{"compound": "tBuOH adsorbed on α-quartz SiO2(0001) with 9.7 geminal silanols per nm²", "system": "coverage 0.70 per nm², intact", "method": "r2SCAN+rVV10", "shortest hydrogen bond (O-H···O, from the surface's H to the acceptor) [Å]": 1.52, "largest change in O-H bond length on adsorption [Å]": 0.017, "largest change in C-O bond length on adsorption [Å]": 0.016}
{"compound": "Cr(acac)3 adsorbed on hydroxylated α-Al2O3(0001), with 15.3 bridging OH per nm²", "system": "coverage 0.73 per nm², intact", "method": "r2SCAN+rVV10", "shortest hydrogen bond (O-H···O, from the surface's H to the acceptor) [Å]": 1.99, "largest change in Cr-O bond length on adsorption [Å]": 0.019, "largest change in C-O bond length on adsorption [Å]": 0.016}